missing O atom near the interface of a HfSiO4 film on Si(001), 0.7 Å into the amorphous HfSiO4 from interface 2, the lower (001) face of Si against HfSiO4, total charge +1, reaction: H in the O vacancy → the vacancy + H on a nearby anion; HSE06 (remark: one path at one site in one model; not checked against measurements); ΔE‡ (forward): 2.02 eV; reverse barrier: 1.03 eV; reaction energy, ΔE: 0.99 eV
the reaction BH3* + Cl* → BH2* + HCl* on Ir(111) precovered with 7.8 Cl per nm², 1.03 nm² cell; rev-vdW-DF2 (remark: this method missed its lab check on clean surfaces' barriers; the layer rearranges into a higher form than its reference, and a lower one may exist; an adsorbed state may be short-lived; the search may have missed a lower arrangement of the layer; further bonds break past the saddle); reverse activation barrier from the separately adsorbed products: 0.77 eV
diamond-cubic Ge in Fd-3m, Al on Ge's site next to Al on Ge's site, net spin 0 μB at charge 0 and 1 μB at charge -1; HISS (remark: a lower electronic state was found; the pair isn't bound at some charges; such values missed their lab check); E_rel (q = 0, from the q = -1 geometry): 0.12 eV; Huang–Rhys factor in charge state 0, starting from the geometry of charge state -1: 6.8; effective phonon frequency ħΩ for charge state 0 in the 0/-1 configuration coordinate diagram: 17 meV; E_rel (q = -1, from the q = 0 geometry): 0.28 eV; Huang–Rhys factor in charge state -1, starting from the geometry of charge state 0: 9.4; effective phonon frequency ħΩ for charge state -1 in the 0/-1 configuration coordinate diagram: 29 meV
Si0.5Ge0.5(100)(2×1) with one H at each end of every dimer, after taking up 3.3 × 10¹⁴ HCl/cm², recoil ejection of H from the surface, primary knock-on atom H, 2.10 Å deeper than the outermost atom, 1 H–Ge bond to the slab, directed along the normal toward vacuum, 1.22 nm² cell, 0 K; r2SCAN (remark: Bader's method divides the host's own bonds unreliably); pre-recoil average Bader net charge of the germanium atoms bonded to it: 0.10 e
Ta2N in P-3m1, free-standing 1.96 nm thick (0001) film, 12 atomic layers, both faces Ta-terminated and cut 1.26 Å above the next N layer, 300 K, current along [11-20]; r2SCAN (remark: not checked against measurements); G_ball/W (ΔE_F = -0.2 eV): 12.8 G₀/nm; G_ball/W (ΔE_F = -0.1 eV): 14.5 G₀/nm; G_ball/W (ΔE_F = +0.1 eV): 14.8 G₀/nm; G_ball/W (ΔE_F = +0.2 eV): 15.1 G₀/nm
gaseous NbCl5(py), name: pentachloro(pyridine)niobium; binary-encounter-Bethe (BEB) theory on G0W0 levels//ωB97X-D3(BJ) (remark: not checked against measurements); electron-impact total ionization cross section (TICS) at 100 eV: 34.0 Å²; electron-impact total ionization cross section (TICS) at 200 eV: 26.5 Å²; electron-impact total ionization cross section (TICS) at 500 eV: 15.3 Å²; electron-impact total ionization cross section (TICS) at 1000 eV: 9.22 Å²
transition state of the gas-phase addition Nb((CH3)3CN)(N(CH3)2)3 + N2H4 → Nb((CH3)3CNH)(N(CH3)2)3(NH2NH), on the singlet potential energy surface; ωB97X-D3(BJ); modulus of the imaginary frequency ω‡: 1538 cm⁻¹; length of the extra niobium-hydrogen bond connecting the two reaction partners: 2.13 Å; Mayer bond order of the additional Nb–H bond between the two reactants: 0.17; net Hirshfeld charge on the first reactant moiety: 0.16 e
reaction Cu(P(CH3)3)(Cp)* → Cu(Cp)* + P(CH3)3* on Al-terminated θ-CuAl2(001) precovered with 6.6 CH3 per nm², surface cell area 1.83 nm²; harmonic transition-state theory on rev-vdW-DF2 (remark: this method missed its lab check on clean surfaces' barriers; the surface itself rearranges; the layer rearranges into a higher form than its reference, and a lower one may exist; may be too fast, as any rise to the separated fragments isn't counted); log10 of the forward rate constant in s⁻¹ at 200 °C: 3.5; log10 of the forward rate constant in s⁻¹ at 300 °C: 4.9; log10 of the forward rate constant in s⁻¹ at 400 °C: 5.9; log10 of the unblocked reaction probability per gas-surface encounter at 300 °C (no blocking by the layer): -7.5
aqueous reaction Si(NHSiH3)(NH2)2-NHSiH3 + H2PO4⁻ (Si–N scission, SiN_x cluster model), 3 additional explicit water molecules, 1 M etchant, associative mechanism; ωB97M-V/C-PCM//B3LYP-D4 (remark: this method missed its lab check; the change with temperature is unreliable; ωB97M-V's Si-N barriers are far below those from measured etch rates); common logarithm of the transition-state theory (TST) rate per bond per second in 1 molar etchant at 80 °C: 4.0; common logarithm of the transition-state theory (TST) rate per bond per second in 1 molar etchant at 160 °C: 3.7
hydroxylated α-Al2O3(0001), with 15.3 bridging OH per nm², reaction O-AlBr2* + H2O → O-AlBr(OH)* + HBr (co-reactant's ligand exchange; following O-H* + AlBr3 → O-AlBr2* + HBr; the grafted Al is bonded to one O and two OH of the surface), 1.37 nm² cell; HSE06-D3(BJ)//r2SCAN+rVV10 (remark: r2SCAN+rVV10 missed its lab check on barriers; a lower path may exist; other bonds change too; the saddle may be that of another motion); energetic span of the reaction path, desorption included (largest rise from any state to a later one): 1.12 eV
bare α-quartz SiO2(0001), closed by siloxane bridges, C atom (in C3H8N; bonded to 2 H, C and N) of the adsorbed product of the step Hf(NEtMe)4 → Hf(NEtMe)3* + NEtMe*, surface concentration Γ = 0.70 nm⁻²; r2SCAN+rVV10 (remark: the product may have lower forms); length of the C–H bond: 1.08 Å; C–C bond length: 1.52 Å; length of the C–N bond: 1.56 Å; z − z(top heavy atom of the adsorbate-free surface): 1.9 Å
Zr(N(CH3)2)2Cp adsorbed on Al-terminated D023-ZrAl3(110); optB88-vdW//rev-vdW-DF2 (remark: the same calculation in rev-vdW-DF2 missed its lab check); formation energy relative to Zr(s), CH4(g), NH3(g) and H2(g): 4.88 eV
titanium diboride in P6/mmm, no. 191, isostructural with AlB2; PBEsol; unit cell dimension a: 3.018 Å; lattice constant c: 3.186 Å [observed: a = 3.028, c = 3.228 Å]
Si(NH2)(OH)2-NH2 + N(CH3)4⁺/OH⁻ reaction in water (Si–N cleavage, silicon nitride cluster model), 1 M pre-complexed etchant, +3 explicit H2O, associative route; r2SCAN-D4/SMD//B3LYP-D4 (remark: this method missed its lab check); Gibbs energy ΔG of the post-reactive complex relative to the reactants at infinite separation (25 °C): -63.6 kJ mol⁻¹
ferroelectric lithium tantalate, Rh substitutional on Li (Rh_{Li}); DD-RSH-CAM; closest rhodium–oxygen distance, charge state +5: 1.90 Å; displacement of Rh from the lattice site in charge state +5: 0.33 Å; closest rhodium–oxygen distance, charge state +3: 1.94 Å; displacement of Rh from the lattice site in charge state +3: 0.30 Å; closest rhodium–oxygen distance, charge state +2: 2.00 Å; displacement of Rh from the lattice site in charge state +2: 0.33 Å
amorphous oxide of In and Zn in the atomic ratio 5:1, O atom (bonded to 3 In and 1 Zn; 3.26 Å from the defect) at an O vacancy (charge +2; the missing O was bonded to 4 In; nearest metals In at 2.3 Å, In at 2.7 Å, In at 2.7 Å, In at 2.9 Å and In at 3.5 Å); HSE06 on r2SCAN geometries (remark: such values missed their lab check; a learned potential made the glass; includes a lasting rearrangement of the glass); oxygen-17 quadrupolar coupling C_Q: -3.12 MHz